DFT results

Formula & System & Theory & Shortest Ag–Ru interatomic distance [Å] & net Bader charge of the Ag solute atom [e] & Dilation normal to the GB plane relative to the clean GB [Å] \\
\hline
Ag-doped (10-11)[1-210] symmetric tilt grain boundary in hcp Ru & on Ru sites, solute coverage 2.53 atoms/nm² & DFT-r2SCAN & 2.63 & -0.09 & 0.06 \\